DFT results

| Formula | Space group | System | Theory | Remark | Result |
|---|---|---|---|---|---|
| W3Mo | P2/m | - | revPBE | doubtful: it includes the strain energy of another functional's geometry | formation energy 0.02 eV/atom |
| Ge2STe | #26 | - | r²SCAN | doubtful: it includes the strain energy of another functional's geometry | formation energy -0.08 eV/atom |
| SnGeS3Se | #156 | SL with (m, n) = (1, 1) | PET-MAD-S 1.6+D3(BJ) (machine-learned potential) | - | bulk modulus 37 GPa |
| gallium(II) selenide (GaSe) | - | sheet | PBE+D3(BJ) | - | ionization potential 5.83 eV |